PET-OMat-S (machine-learned potential) predicts that a sheet of VSSe (+0.5% in-plane biaxial strain) has a lowest optical phonon frequency at Γ (imaginary shown as negative) of 154.0 cm⁻¹.

PET-MAD-S 1.6 (machine-learned potential) gives TiMoN (No. 119) a lowest optical phonon frequency at Γ (imaginary shown as negative) of 198.4 cm⁻¹.

vdW-DF2 gives 1T-HfS2 (P-3m1) a lowest optical phonon frequency at Γ (imaginary shown as negative) of 110.3 cm⁻¹.

PBEsol gives MoCSi (I4mm) a lowest optical phonon frequency at Γ (imaginary shown as negative) of 121.8 cm⁻¹.

PET-OMat-S (machine-learned potential) predicts that PdNiGeSi (No. 31) has a lowest optical phonon frequency at Γ (imaginary shown as negative) of 93.10 cm⁻¹.

PET-OMat-S (machine-learned potential) gives PbGeC2 (P-4m2) (+1% uniaxial strain along [110]) a lowest optical phonon frequency at Γ (imaginary shown as negative) of 130.9 cm⁻¹.

PBE gives cubic perovskite BaMoO3 (Pm-3m) (+3% biaxial strain in the (110) plane) a lowest optical phonon frequency at Γ (imaginary shown as negative) of 104.7 cm⁻¹.

SevenNet-0 (machine-learned potential) gives Ga4AlSbAs4 (No. 160) a lowest optical phonon frequency at Γ (imaginary shown as negative) of 31.59 cm⁻¹.

PET-OMAD-S (machine-learned potential) gives strontium subnitride (No. 166) (+2.4% [0001] uniaxial strain, lateral dimensions fixed) a lowest optical phonon frequency at Γ (imaginary shown as negative) of 101.2 cm⁻¹.

PBE gives HfSiCSn (No. 25) a lowest optical phonon frequency at Γ (imaginary shown as negative) of 58.28 cm⁻¹.

Stillinger-Weber (force field) predicts that Cd3Hg3Zn2Se8 (No. 35) ((001) in-plane biaxial strain of +0.8%) has a lowest optical phonon frequency at Γ (imaginary shown as negative) of 52.45 cm⁻¹.

PET-OMAD-S (machine-learned potential) predicts that CuCo2AlO4 (No. 12) has a lowest optical phonon frequency at Γ (imaginary shown as negative) of 102.1 cm⁻¹.